First-principles data

Si-N bond breaking by acid hydrolysis (H$_3$O⁺ in water, Si3N4 cluster model SiF$_3$-N(SiH$_3$)$_2$), 1 further explicit water, etchant at 1 mol/L, associative path | DLPNO-CCSD(T)/CBS//B3LYP-D4 plus ωB97M-V/SMD solvation (remark: this method missed its lab check; the change with temperature is unreliable; with so few waters the barrier may be far off; ωB97M-V's Si-N barriers are far below those from measured etch rates) | log10 of the Eyring rate constant per bond (s⁻¹) at 80 °C and 1 M etchant -2.4 | log10 of the Eyring rate constant per bond (s⁻¹) at 160 °C and 1 M etchant -1.1
NH$_3$-aided aqueous reaction of water with the SiGe model cluster GeH(SiH$_3$)(OH)-SiH$_3$ that breaks the Ge–Si bond, 3 further explicit waters, etchant at 1 mol/L, associative path | LC-ωPBE-D3(BJ)/SMD//B3LYP-D4 (remark: this method missed its lab check; the change with temperature is unreliable; ωB97M-V's barriers for Ge and SiGe are far above those from measured etch rates) | log10 of the Eyring rate constant per bond (s⁻¹) at 80 °C and 1 M etchant -8.3
H$_3$PO$_4$-aided aqueous reaction of water with the SiCN model cluster Si(OH)$_3$-N(CH$_3$)SiH$_3$ that breaks the Si–N bond, 3 further explicit waters, etchant at 1 mol/L, associative path | LC-ωPBE-D3(BJ)/SMD//B3LYP-D4 (remark: this method missed its lab check; the change with temperature is unreliable; another of the molecules may react from a side branch more easily; ωB97M-V's Si-N barriers are far below those from measured etch rates) | log10 of the Eyring rate constant per bond (s⁻¹) at 80 °C and 1 M etchant 6.2 | log10 of the Eyring rate constant per bond (s⁻¹) at 160 °C and 1 M etchant 5.4
NH$_2$O⁻-induced Si–Si cleavage of SiHF$_2$-SiH$_3$ in water (cluster model for Si), 3 further explicit waters, etchant at 1 mol/L, associative path | ωB97M-V/C-PCM//B3LYP-D4 (remark: this method missed its lab check; the change with temperature is unreliable) | log10 of the Eyring rate constant per bond (s⁻¹) at 80 °C and 1 M etchant 6.2
aqueous etch step in which HF breaks the Si-O bond of the Sn-silicate cluster SiF$_3$-OSn(OH)$_3$, 3 further explicit waters, etchant at 1 mol/L, associative path | ωB97M-V/C-PCM//B3LYP-D4 (remark: this method missed its lab check; the change with temperature is unreliable; the metal has fewer neighbors than in many solids, so may react far more easily than its film; the metal may hold too few waters; forms with a further bridge, which can be much lower, were left out) | log10 of the Eyring rate constant per bond (s⁻¹) at 80 °C and 1 M etchant 8.4
the aqueous cleavage of the Cd-S bond of Cd(OH)(H2O)2-SH (a cluster model of CdS) by water, 3 further explicit waters, in pure water, hydrolysis | PBE0-D3(BJ)/SMD//B3LYP-D4 (remark: this method missed its lab check; the change with temperature is unreliable; the metal has fewer neighbors than in many solids, so may react far more easily than its film; the metal may hold too few waters; ωB97M-V's barriers on metals are below measured ones) | log10 of the per-bond transition state theory rate in s⁻¹ at 80 °C in pure H2O 2.7 | log10 of the per-bond transition state theory rate in s⁻¹ at 160 °C in pure H2O 2.9
aqueous-phase scission of the germanium–oxygen bond in Ge(OH)$_3$-OGe(OH)$_3$ (a molecular model for GeO$_2$) by HF, 2 further explicit waters, etchant at 1 mol/L, associative path | LC-ωPBE-D3(BJ)/SMD//B3LYP-D4 (remark: this method missed its lab check; the change with temperature is unreliable) | log10 of the Eyring rate constant per bond (s⁻¹) at 80 °C and 1 M etchant 4.2
OH⁻ attack on a Hf(OH)$_3$-OHf(OH)$_3$ cluster representing HfO$_2$ with Hf–O bond rupture in aqueous medium, 6 further explicit waters, etchant at 1 mol/L, hydrolysis | LC-ωPBE-D3(BJ)/SMD//B3LYP-D4 (remark: this method missed its lab check; the change with temperature is unreliable; the metal has fewer neighbors than in many solids, so may react far more easily than its film; the metal may hold too few waters; ωB97M-V's barriers on metals are below measured ones; forms with a further bridge, which can be much lower, were left out) | log10 of the Eyring rate constant per bond (s⁻¹) at 80 °C and 1 M etchant 4.9